First-principles data

At the DFT (r2SCAN) level, a 2D sheet of GeBiSbSe4 (remark: doubtful) shows a hole mass (harmonic mean over directions) of 0.534 m_e. At the DFT (r2SCAN) level, NaTaF6 (space group P42/mcm) (+2.25% shear strain between [001] and [110]) shows a hole mass (harmonic mean over directions) of 4.547 m_e, an energy relative to the unstrained cell of 0.044 meV/atom and a shear stress of 0.049 GPa.